First-principles data

Task: estimate the PBE result for the monoclinic Pt3Co2Fe (010) surface (C2/m, monoclinic) (5.7 Å thin film).
Answer: electronic DOS in a window of about ±0.2 eV centered on the Fermi energy 1.232 states/eV per atom, spin polarization near the Fermi level -67.92 % and largest local spin magnetic moment μ_spin 3.215 μ_B

Q: What does PBEsol give for the (010) surface of PdNiSi2 (Pmc21) (5.8 Å film)?
A: The electronic DOS in a window of about ±0.2 eV centered on the Fermi energy is 0.541 states/eV per atom.

Q: What does PBE+D3 give for a two-dimensional crystal of orthorhombic LaLuTe6 (Amm2, orthorhombic) (layer count 2) (remark: doubtful)?
A: The electronic DOS in a window of about ±0.2 eV centered on the Fermi energy is 0.247 states/eV per atom.

Task: estimate the PBEsol result for the tetragonal RuSrBaO4 (100) surface (I4mm, tetragonal) (3.9 Å thin film).
Answer: electronic DOS in a window of about ±0.2 eV centered on the Fermi energy 0.701 states/eV per atom

Q: What does rev-vdW-DF2 give for a two-dimensional crystal of rhombohedral TaS2 (R-3m, rhombohedral) (1-layer slab)?
A: The electronic DOS in a window of about ±0.2 eV centered on the Fermi energy is 0.487 states/eV per atom.

Task: estimate the PBE result for the CsCl-type AlNi (110) surface (16.4 Å thin film).
Answer: electronic DOS in a window of about ±0.2 eV centered on the Fermi energy 0.491 states/eV per atom

Task: estimate the r2SCAN result for a two-dimensional crystal of monoclinic ReMoSe4 (Cm, monoclinic) (layer count 2).
Answer: electronic DOS in a window of about ±0.2 eV centered on the Fermi energy 0.415 states/eV per atom

Q: What does PBE give for the (110) surface of LiBi (P4/mmm) (11.8 Å film) (remark: doubtful)?
A: The electronic DOS in a window of about ±0.2 eV centered on the Fermi energy is 0.347 states/eV per atom.

Q: What does r2SCAN give for Sn (Fm-3m)?
A: The electronic DOS in a window of about ±0.2 eV centered on the Fermi energy is 0.506 states/eV per atom and the average electron speed at the Fermi level is 15.58 10⁵ m/s.

Q: What does r2SCAN give for the (101) surface plane of tetrataenite (FeNi) (8.2 Å thin film)?
A: The electronic DOS in a window of about ±0.2 eV centered on the Fermi energy is 0.735 states/eV per atom, the spin polarization near the Fermi level is -60.98 % and the largest local spin magnetic moment μ_spin is 3.121 μ_B.

Task: estimate the PW91 result for the hexagonal TiAs (11-20) surface (P63/mmc, hexagonal) (9.1 Å thin film).
Answer: electronic DOS in a window of about ±0.2 eV centered on the Fermi energy 0.799 states/eV per atom

Q: What does r2SCAN give for a (0001)-oriented film of Pb (thickness of about 15 Å, with substitution of the outermost Pb by Sb)?
A: The electronic DOS in a window of about ±0.2 eV centered on the Fermi energy is 0.604 states/eV per atom.

Task: estimate the PBE result for the orthorhombic FeSb2 (001) surface (Pnnm, orthorhombic) (6.2 Å thin film) (remark: doubtful).
Answer: electronic DOS in a window of about ±0.2 eV centered on the Fermi energy 0.890 states/eV per atom

Task: estimate the PBE+rVV10L result for the monoclinic NiCoSi4 (110) surface (C2/m, monoclinic) (10.8 Å thin film).
Answer: electronic DOS in a window of about ±0.2 eV centered on the Fermi energy 0.420 states/eV per atom

Task: estimate the r2SCAN result for the (100) surface of FeB-type TiSi (Pnma) (13.1 Å film).
Answer: electronic DOS in a window of about ±0.2 eV centered on the Fermi energy 0.480 states/eV per atom

Q: What does LDA give for a (010)-oriented film of LiBC5 (film thickness ca. 12 Å, Miller–Bravais indices {10-10} in the hexagonal parent, Si substitution at the outermost C positions)?
A: The electronic DOS in a window of about ±0.2 eV centered on the Fermi energy is 0.047 states/eV per atom.